First-principles data

Within r2SCAN, KLiSi2O5 (No. 4) (T/K = 300) is found to have an a-axis phonon thermal conductivity κ_ph of 1.3 W/mK, a b-axis lattice thermal conductivity of 3.4 W/mK and a lattice part of the thermal conductivity along c of 2.6 W/mK. Within r2SCAN, ZnGeO3 (C2/c) (at 600 K) is found to have a lattice thermal conductivity of 2.3 W/mK, a lattice contribution to thermal conductivity in the isotopically pure limit of 2.3 W/mK, a κ_L at 100 nm grain size of 2.0 W/mK, a lattice component of thermal diffusivity of 0.69 mm²/s, a constant-volume volumetric heat capacity ρc_v of 3.39 MJ/(m³ K) and an anharmonic linewidth/frequency (heat-capacity-weighted, %) of 5.8. Within r2SCAN+U, Cd2Mn3O8 (No. 12) (T/K = 600) is found to have an a-axis phonon thermal conductivity κ_ph of 4.2 W/mK, a b-axis lattice thermal conductivity of 5.1 W/mK and a lattice part of the thermal conductivity along c of 6.1 W/mK. Within r2SCAN, BaGe2P2 (No. 105) (T/K = 300) is found to have an a-axis phonon thermal conductivity κ_ph of 2.2 W/mK, a b-axis lattice thermal conductivity of 2.2 W/mK and a lattice part of the thermal conductivity along c of 2.3 W/mK. hexagonal RbZnF3 (P63/mmc) (at 300 K) was studied in r2SCAN, where its lattice thermal conductivity equals 2.0 W/mK, its lattice contribution to thermal conductivity in the isotopically pure limit equals 2.0 W/mK, its κ_L at 100 nm grain size equals 1.7 W/mK, its lattice component of thermal diffusivity equals 0.76 mm²/s, its constant-volume volumetric heat capacity ρc_v equals 2.60 MJ/(m³ K) and its anharmonic linewidth/frequency (heat-capacity-weighted, %) equals 4.6. Within r2SCAN+rVV10, Cs3AlTe3 (No. 14) (T/K = 300) is found to have an a-axis phonon thermal conductivity κ_ph of 0.24 W/mK, a b-axis lattice thermal conductivity of 0.19 W/mK and a lattice part of the thermal conductivity along c of 0.24 W/mK. Within r2SCAN, KScS2 (R-3m) (at 600 K) is found to have an a-axis phonon thermal conductivity κ_ph of 3.3 W/mK, a b-axis lattice thermal conductivity of 3.3 W/mK and a lattice part of the thermal conductivity along c of 2.0 W/mK. Within r2SCAN, magnesium hexafluorostannate (MgSnF6) (No. 148) (T/K = 300) is found to have an a-axis phonon thermal conductivity κ_ph of 5.3 W/mK, a b-axis lattice thermal conductivity of 5.3 W/mK and a lattice part of the thermal conductivity along c of 7.8 W/mK. Within r2SCAN+rVV10, Ba2TeS (No. 194) (T/K = 600) is found to have an a-axis phonon thermal conductivity κ_ph of 1.3 W/mK, a b-axis lattice thermal conductivity of 1.3 W/mK and a lattice part of the thermal conductivity along c of 1.4 W/mK. Within r2SCAN, SmSnF7 (P21/c) (at 600 K) is found to have an a-axis phonon thermal conductivity κ_ph of 1.3 W/mK, a b-axis lattice thermal conductivity of 1.3 W/mK and a lattice part of the thermal conductivity along c of 1.4 W/mK. ScSbTe3 (Pnma) (at 300 K) was studied in r2SCAN+rVV10, where its a-axis phonon thermal conductivity κ_ph equals 0.77 W/mK, its b-axis lattice thermal conductivity equals 2.1 W/mK and its lattice part of the thermal conductivity along c equals 0.44 W/mK. Within r2SCAN+rVV10, TaO2I (No. 63) (T/K = 300) is found to have an a-axis phonon thermal conductivity κ_ph of 20 W/mK, a b-axis lattice thermal conductivity of 1.3 W/mK and a lattice part of the thermal conductivity along c of 16 W/mK. SrVSeO6 (P-31c) (at 300 K) was studied in r2SCAN, where its a-axis phonon thermal conductivity κ_ph equals 5.0 W/mK, its b-axis lattice thermal conductivity equals 5.0 W/mK and its lattice part of the thermal conductivity along c equals 3.3 W/mK. Within r2SCAN, Bi2MoO6 (Pca21) (at 300 K) is found to have an a-axis phonon thermal conductivity κ_ph of 1.8 W/mK, a b-axis lattice thermal conductivity of 1.1 W/mK and a lattice part of the thermal conductivity along c of 2.1 W/mK. Within r2SCAN+rVV10, Cs4Ga2Se5 (No. 2) (T/K = 300) is found to have a lattice thermal conductivity of 0.37 W/mK, a lattice contribution to thermal conductivity in the isotopically pure limit of 0.37 W/mK, a κ_L at 100 nm grain size of 0.33 W/mK, a lattice component of thermal diffusivity of 0.33 mm²/s, a constant-volume volumetric heat capacity ρc_v of 1.13 MJ/(m³ K) and an anharmonic linewidth/frequency (heat-capacity-weighted, %) of 5.3. thortveitite-type cadmium pyrovanadate (T/K = 300) was studied in r2SCAN, where its a-axis phonon thermal conductivity κ_ph equals 2.8 W/mK, its b-axis lattice thermal conductivity equals 2.2 W/mK and its lattice part of the thermal conductivity along c equals 2.7 W/mK. Zn2SnSiP4 (I-4) (at 300 K) was studied in r2SCAN, where its a-axis phonon thermal conductivity κ_ph equals 29 W/mK, its b-axis lattice thermal conductivity equals 29 W/mK and its lattice part of the thermal conductivity along c equals 26 W/mK. Within r2SCAN, CdSnGeAsP (P1) (at 300 K) is found to have a lattice thermal conductivity of 3.1 W/mK, a lattice contribution to thermal conductivity in the isotopically pure limit of 3.1 W/mK, a κ_L at 100 nm grain size of 1.9 W/mK, a lattice component of thermal diffusivity of 1.9 mm²/s, a constant-volume volumetric heat capacity ρc_v of 1.61 MJ/(m³ K) and an anharmonic linewidth/frequency (heat-capacity-weighted, %) of 1.8. SrLa2Se4 (No. 227) (T/K = 600) was studied in r2SCAN+rVV10, where its lattice thermal conductivity equals 1.1 W/mK, its lattice contribution to thermal conductivity in the isotopically pure limit equals 1.1 W/mK, its κ_L at 100 nm grain size equals 0.91 W/mK, its lattice component of thermal diffusivity equals 0.94 mm²/s, its constant-volume volumetric heat capacity ρc_v equals 1.15 MJ/(m³ K) and its anharmonic linewidth/frequency (heat-capacity-weighted, %) equals 3.8. Ta2S (No. 57) (T/K = 600) was studied in r2SCAN (remark: metallic, and in good metals electrons carry most of the heat; the lattice part leaves out scattering by electrons, so may be too high), where its lattice thermal conductivity equals 3.9 W/mK, its lattice contribution to thermal conductivity in the isotopically pure limit equals 3.9 W/mK, its κ_L at 100 nm grain size equals 2.9 W/mK, its lattice component of thermal diffusivity equals 1.7 mm²/s, its constant-volume volumetric heat capacity ρc_v equals 2.30 MJ/(m³ K) and its anharmonic linewidth/frequency (heat-capacity-weighted, %) equals 1.2. Within r2SCAN, Ba2CuGaS4 (P21/m) (at 300 K) is found to have a lattice thermal conductivity of 0.81 W/mK, a lattice contribution to thermal conductivity in the isotopically pure limit of 0.81 W/mK, a κ_L at 100 nm grain size of 0.68 W/mK, a lattice component of thermal diffusivity of 0.51 mm²/s, a constant-volume volumetric heat capacity ρc_v of 1.59 MJ/(m³ K) and an anharmonic linewidth/frequency (heat-capacity-weighted, %) of 6.9. beta-Zr2N2S (T/K = 600) was studied in r2SCAN, where its lattice thermal conductivity equals 8.9 W/mK, its lattice contribution to thermal conductivity in the isotopically pure limit equals 9.1 W/mK, its κ_L at 100 nm grain size equals 6.6 W/mK, its lattice component of thermal diffusivity equals 3.4 mm²/s, its constant-volume volumetric heat capacity ρc_v equals 2.65 MJ/(m³ K) and its anharmonic linewidth/frequency (heat-capacity-weighted, %) equals 1.9. Within r2SCAN+rVV10, LiSrSb (No. 62) (T/K = 300) is found to have a lattice thermal conductivity of 3.5 W/mK, a lattice contribution to thermal conductivity in the isotopically pure limit of 3.5 W/mK, a κ_L at 100 nm grain size of 2.6 W/mK, a lattice component of thermal diffusivity of 2.4 mm²/s, a constant-volume volumetric heat capacity ρc_v of 1.43 MJ/(m³ K) and an anharmonic linewidth/frequency (heat-capacity-weighted, %) of 1.9. lithium aluminum selenide (LiAlSe2) (No. 33) (T/K = 300) was studied in r2SCAN, where its lattice thermal conductivity equals 9.1 W/mK, its lattice contribution to thermal conductivity in the isotopically pure limit equals 9.5 W/mK, its κ_L at 100 nm grain size equals 4.1 W/mK, its lattice component of thermal diffusivity equals 5.8 mm²/s, its constant-volume volumetric heat capacity ρc_v equals 1.58 MJ/(m³ K) and its anharmonic linewidth/frequency (heat-capacity-weighted, %) equals 1.3. Within r2SCAN+rVV10, CrPSe2S2 (No. 12) (T/K = 600) is found to have an a-axis phonon thermal conductivity κ_ph of 5.9 W/mK, a b-axis lattice thermal conductivity of 4.1 W/mK and a lattice part of the thermal conductivity along c of 0.82 W/mK. Bi2TeO6 (No. 14) (T/K = 600) was studied in r2SCAN, where its lattice thermal conductivity equals 1.6 W/mK, its lattice contribution to thermal conductivity in the isotopically pure limit equals 1.6 W/mK, its κ_L at 100 nm grain size equals 1.4 W/mK, its lattice component of thermal diffusivity equals 0.66 mm²/s, its constant-volume volumetric heat capacity ρc_v equals 2.37 MJ/(m³ K) and its anharmonic linewidth/frequency (heat-capacity-weighted, %) equals 5.1. Within r2SCAN, Mn11Pd21 (P4/mmm) (at 600 K) (remark: metallic, and in good metals electrons carry most of the heat; the lattice part leaves out scattering by electrons, so may be too high) is found to have an a-axis phonon thermal conductivity κ_ph of 2.1 W/mK, a b-axis lattice thermal conductivity of 2.1 W/mK and a lattice part of the thermal conductivity along c of 2.5 W/mK. MgAl2Se4 (No. 166) (T/K = 600) was studied in r2SCAN+rVV10, where its a-axis phonon thermal conductivity κ_ph equals 7.3 W/mK, its b-axis lattice thermal conductivity equals 7.3 W/mK and its lattice part of the thermal conductivity along c equals 1.1 W/mK. CdP4 (P21/c) (at 300 K) was studied in r2SCAN, where its lattice thermal conductivity equals 1.2 W/mK, its lattice contribution to thermal conductivity in the isotopically pure limit equals 1.2 W/mK, its κ_L at 100 nm grain size equals 1.1 W/mK, its lattice component of thermal diffusivity equals 0.69 mm²/s, its constant-volume volumetric heat capacity ρc_v equals 1.73 MJ/(m³ K) and its anharmonic linewidth/frequency (heat-capacity-weighted, %) equals 5.5. Cr2N (P-31m) (at 600 K) was studied in r2SCAN, where its a-axis phonon thermal conductivity κ_ph equals 11 W/mK, its b-axis lattice thermal conductivity equals 11 W/mK and its lattice part of the thermal conductivity along c equals 13 W/mK. Within r2SCAN+U, pyr-iron(III) fluoride (T/K = 600) is found to have a lattice thermal conductivity of 2.6 W/mK, a lattice contribution to thermal conductivity in the isotopically pure limit of 2.6 W/mK, a κ_L at 100 nm grain size of 2.2 W/mK, a lattice component of thermal diffusivity of 1.2 mm²/s, a constant-volume volumetric heat capacity ρc_v of 2.26 MJ/(m³ K) and an anharmonic linewidth/frequency (heat-capacity-weighted, %) of 6.3. Zr2TiPd4Sb4 (No. 121) (T/K = 600) was studied in r2SCAN, where its lattice thermal conductivity equals 4.0 W/mK, its lattice contribution to thermal conductivity in the isotopically pure limit equals 4.0 W/mK, its κ_L at 100 nm grain size equals 2.5 W/mK, its lattice component of thermal diffusivity equals 2.2 mm²/s, its constant-volume volumetric heat capacity ρc_v equals 1.83 MJ/(m³ K) and its anharmonic linewidth/frequency (heat-capacity-weighted, %) equals 1.2.